## NaNbO5Si (P21/c)
r2SCAN+rVV10 results
formation energy: -2.90 eV/atom

## Ag3S2SbSe2 (Pmn21)
r2SCAN+rVV10 results
formation energy: -0.14 eV/atom

## LuCu6Ta7O22 (C2)
r2SCAN meta-GGA results
formation energy: -2.46 eV/atom

## Li3Mo2N4 (R-3m)
r2SCAN meta-GGA results
formation energy: -0.75 eV/atom

## HfNb2S9 (P21/m), no spin
vdW-DF-cx results
formation energy: -1.02 eV/atom

## As2O6Pb (P-31m)
r2SCAN meta-GGA results
formation energy: -1.39 eV/atom

## AgCaCdO3 (P-1)
r2SCAN meta-GGA results
formation energy: -1.52 eV/atom

## AlF9In2 (P321)
r2SCAN meta-GGA results
formation energy: -3.13 eV/atom

## In2Te5(I) (Cc)
r2SCAN+rVV10 results
formation energy: -0.31 eV/atom
measured: In2Te5 (phase not stated): formation enthalpy = -175.3 kJ/mol, or -0.2596 eV/atom (298.15 K)

## AlB4Cr4 (Immm)
r2SCAN meta-GGA results
formation energy: -0.42 eV/atom

## Ba2Pb (P63/mmc)
HSE06 hybrid DFT results
formation energy: -0.63 eV/atom
measured: Ba2Pb (Pnma): formation enthalpy = -201 kJ/mol

## Ag3Ge5P6 (I-43m)
r2SCAN meta-GGA results
formation energy: -0.05 eV/atom

## ordered Sr4BeGe0.5Si2.5B2O14 (P-4)
r2SCAN meta-GGA results
formation energy: -3.04 eV/atom

## FHY (P4/nmm)
rev-vdW-DF2 results
formation energy: -2.23 eV/atom

## Ag2CrIO6 (R3)
r2SCAN meta-GGA results
formation energy: -0.81 eV/atom

## CsI5Sr2 (Cmcm)
HSE06 hybrid DFT results
formation energy: -1.86 eV/atom

## Fe8MnSb8Ta6W (F-43m)
r2SCAN meta-GGA results
formation energy: -0.09 eV/atom

## CaCl5LiSn (P1)
r2SCAN+rVV10 results
formation energy: -1.96 eV/atom

## Os15PtSi16 (R3)
r2SCAN meta-GGA results
formation energy: -0.35 eV/atom

## P2O5 (C2/c)
GGA-PBEsol results
formation energy: -2.00 eV/atom
measured: P4O10 (phase not stated): formation enthalpy = -713.2 kcal/mol (298 K, relative to white phosphorus)

## AgAsCa2Ni2O12V2 (P21/c)
r2SCAN+U results
formation energy: -2.14 eV/atom

## Au3Bi2Lu3Sb2 (I213)
r2SCAN+rVV10 results
formation energy: -0.71 eV/atom

## Cd5Ga2Sb2S5 (Imm2)
r2SCAN+rVV10 results
formation energy: -0.58 eV/atom

## Ba2Bi2Ca (Pnma)
r2SCAN+rVV10 results
formation energy: -1.15 eV/atom